First-principles data

LAK on r2SCAN geometries predicts that a Ga atom (neighbours O at 1.84, 1.89, 1.94, 2.00 and 2.05 Å; nearest metal Ga at 3.04 Å; 2.52 Å from the defect) at interstitial H (charge +1; as a hydroxyl; nearest metals Ga at 2.4 Å, Ga at 2.5 Å, Ga at 3.0 Å, Ga at 3.1 Å and Ga at 3.2 Å) in non-crystalline Ga$_2$O$_3$ (remark: such values missed their lab check; a learned potential made the glass) has a ⁷¹Ga quadrupolar coupling constant C_Q of -12.0 MHz and an electric field gradient asymmetry parameter of 0.78.
LAK on r2SCAN geometries gives a Ga atom (neighbours O at 1.79, 1.81 and 1.90 Å; H at 1.69 Å; nearest metal Ga at 3.11 Å; 1.69 Å from the defect) at an O vacancy holding two H (charge +2; as one H on metal and a hydroxyl; the missing O was bonded to 2 In and 1 Ga; nearest metals Ga at 1.8 Å, In at 2.1 Å, In at 2.5 Å, Ga at 2.9 Å and Zn at 3.1 Å) in amorphous In-Ga-Zn oxide (In:Ga:Zn = 2:3:1) (remark: such values missed their lab check; a learned potential made the glass; the sign means little, as η is near 1) a ⁷¹Ga quadrupolar coupling constant C_Q of -24.3 MHz and an electric field gradient asymmetry parameter of 0.99.
LAK on r2SCAN geometries predicts that a Ga atom (bonded to 4 O; 3.90 Å from the defect) at interstitial H (charge -1; as a hydroxyl; nearest metals Ga at 2.5 Å, Ga at 2.6 Å, In at 2.8 Å, Ga at 2.8 Å and Ga at 3.6 Å) in amorphous InGaZnO_x (In/Ga/Zn molar ratio 1/4/1) (remark: such values missed their lab check; a learned potential made the glass; metals trap two of the electrons, and in HSE06 such forms are almost never as stable as charge +1) has a ⁷¹Ga quadrupolar coupling constant C_Q of 20.3 MHz.
r2SCAN meta-GGA gives a Ga atom (bonded to 4 O at 1.79 to 1.91 Å) in non-crystalline In-Ga oxide of metal composition In:Ga = 1:2 (defect-free, quenched sample 4) (remark: such values missed their lab check; a learned potential made the glass) a ⁷¹Ga quadrupolar coupling constant C_Q of 15.2 MHz and an electric field gradient asymmetry parameter of 0.45.
LAK on r2SCAN geometries predicts that a Ga atom (bonded to 4 O; 2.34 Å from the defect) at an O vacancy (charge +2; the missing O was bonded to 2 Ga and 2 Zn; nearest metals Ga at 2.1 Å, Ga at 2.3 Å, Zn at 2.4 Å, Zn at 2.7 Å and Ga at 3.6 Å) in non-crystalline Ga-Zn oxide of metal composition Ga:Zn = 2:1 (remark: such values missed their lab check; a learned potential made the glass) has a ⁷¹Ga quadrupolar coupling constant C_Q of -38.7 MHz.
LAK on r2SCAN geometries predicts that a Ga atom (bonded to 4 O; 2.85 Å from the defect) at interstitial H (charge +1; as a hydroxyl; nearest metals Ga at 2.3 Å, Ga at 2.6 Å, Ga at 2.8 Å, Ga at 2.8 Å and Ga at 2.8 Å) in non-crystalline In-Ga oxide of metal composition In:Ga = 1:5 (remark: such values missed their lab check; a learned potential made the glass) has a ⁷¹Ga quadrupolar coupling constant C_Q of -12.0 MHz.
HSE06 on r2SCAN geometries predicts that a Ga atom (bonded to 5 O at 1.82 to 2.31 Å) in non-crystalline Ga-Zn oxide of metal composition Ga:Zn = 5:1 (defect-free, quenched sample 4) (remark: such values missed their lab check; a learned potential made the glass) has a ⁷¹Ga quadrupolar coupling constant C_Q of 24.4 MHz.
HSE06 on r2SCAN geometries gives a Ga atom (bonded to 4 O; 3.91 Å from the defect) at interstitial H (charge -1; as H on metal; nearest metals Zn at 1.6 Å, Zn at 1.8 Å, Ga at 3.1 Å, Ga at 3.1 Å and Zn at 3.3 Å) in non-crystalline Ga-Zn oxide of metal composition Ga:Zn = 1:1 (remark: such values missed their lab check; a learned potential made the glass; usually not the lowest form at this charge; the sign means little, as η is near 1) a ⁷¹Ga quadrupolar coupling constant C_Q of 14.2 MHz.
LAK on r2SCAN geometries gives a Ga atom (bonded to 4 O; 3.98 Å from the defect) at interstitial H (charge -1; as H on metal; nearest metals Zn at 1.6 Å, Zn at 1.7 Å, Zn at 2.9 Å, Zn at 3.1 Å and Ga at 3.2 Å) in non-crystalline Ga-Zn oxide of metal composition Ga:Zn = 1:2 (remark: such values missed their lab check; a learned potential made the glass; usually not the lowest form at this charge) a ⁷¹Ga quadrupolar coupling constant C_Q of 26.2 MHz.
r2SCAN meta-GGA gives a Ga atom (bonded to 4 O; 2.90 Å from the defect) at an O vacancy holding one H (charge -1; as H on metal; the missing O was bonded to 1 In, 1 Ga and 2 Zn; nearest metals Zn at 1.9 Å, Zn at 2.0 Å, Ga at 2.0 Å, In at 2.2 Å and Zn at 2.8 Å) in amorphous InGaZnO_x (In/Ga/Zn molar ratio 1/3/6) (remark: such values missed their lab check; a learned potential made the glass; it may ionize in a larger cell; metals trap two of the electrons, and in HSE06 such forms are almost never as stable as charge +1) a ⁷¹Ga quadrupolar coupling constant C_Q of 12.7 MHz and an electric field gradient asymmetry parameter of 0.41.
LAK on r2SCAN geometries predicts that a Ga atom (bonded to 4 O; 2.97 Å from the defect) at an O vacancy holding two H (charge 0; as two H on metals; the missing O was bonded to 4 In; nearest metals In at 2.2 Å, In at 2.2 Å, In at 2.3 Å, In at 2.4 Å and Ga at 3.7 Å) in non-crystalline In-Ga oxide of metal composition In:Ga = 2:1 (remark: such values missed their lab check; a learned potential made the glass) has a ⁷¹Ga quadrupolar coupling constant C_Q of 14.1 MHz.
r2SCAN meta-GGA predicts that a Ga atom (bonded to 4 O at 1.83 to 1.91 Å) in amorphous InGaZnO_x (In/Ga/Zn molar ratio 1/3/2) (defect-free, quenched sample 6) (remark: such values missed their lab check; a learned potential made the glass) has a ⁷¹Ga quadrupolar coupling constant C_Q of 20.4 MHz and an electric field gradient asymmetry parameter of 0.24.
HSE06 on r2SCAN geometries predicts that a Ga atom (bonded to 4 O; 3.25 Å from the defect) at an O vacancy with one H 3.1 Å away (charge -1; as H on metal; the missing O was bonded to 1 Ga and 2 Zn; the metals nearest to the vacant site are Zn at 1.6 Å, Ga at 1.6 Å, Zn at 2.2 Å, Zn at 2.6 Å and In at 3.3 Å) in amorphous InGaZnO_x (In/Ga/Zn molar ratio 2/1/1) (remark: such values missed their lab check; a learned potential made the glass; the structure isn't a minimum in HSE06; it may ionize in a larger cell; metals trap two of the electrons, and in HSE06 such forms are almost never as stable as charge +1; the sign means little, as η is near 1) has a ⁷¹Ga quadrupolar coupling constant C_Q of 10.3 MHz.
LAK on r2SCAN geometries predicts that a Ga atom (bonded to 4 O; 2.71 Å from the defect) at an O vacancy holding one H (charge -1; as H on metal; the missing O was bonded to 3 In and 1 Ga; nearest metals In at 1.6 Å, Ga at 1.7 Å, In at 2.4 Å, In at 2.4 Å and Ga at 3.6 Å) in non-crystalline In-Ga oxide of metal composition In:Ga = 1:1 (remark: such values missed their lab check; a learned potential made the glass; metals trap two of the electrons, and in HSE06 such forms are almost never as stable as charge +1) has a ⁷¹Ga quadrupolar coupling constant C_Q of 16.7 MHz.
r2SCAN meta-GGA gives a Ga atom (bonded to 4 O at 1.84 to 1.98 Å) in amorphous InGaZnO_x (In/Ga/Zn molar ratio 1/2/1) (defect-free, quenched sample 5) (remark: such values missed their lab check; a learned potential made the glass) a ⁷¹Ga quadrupolar coupling constant C_Q of 23.7 MHz and an electric field gradient asymmetry parameter of 0.24.
LAK on r2SCAN geometries gives a Ga atom (bonded to 4 O; 3.39 Å from the defect) at interstitial H (charge +1; as a hydroxyl; nearest metals In at 2.6 Å, In at 2.7 Å, In at 2.7 Å, Zn at 2.9 Å and Ga at 2.9 Å) in amorphous InGaZnO_x (In/Ga/Zn molar ratio 5/1/6) (remark: such values missed their lab check; a learned potential made the glass; includes a lasting rearrangement of the glass) a ⁷¹Ga quadrupolar coupling constant C_Q of 10.5 MHz.
HSE06 on r2SCAN geometries predicts that a Ga atom (bonded to 4 O; to 5 O without the defect; 2.46 Å from the defect) at interstitial H (charge -1; as a hydroxyl; nearest metals Ga at 2.4 Å, Ga at 2.5 Å, In at 2.6 Å, In at 2.9 Å and Ga at 3.3 Å) in amorphous InGaZnO_x (In/Ga/Zn molar ratio 3/2/1) (remark: such values missed their lab check; a learned potential made the glass; metals trap two of the electrons, and in HSE06 such forms are almost never as stable as charge +1) has a ⁷¹Ga quadrupolar coupling constant C_Q of 25.3 MHz.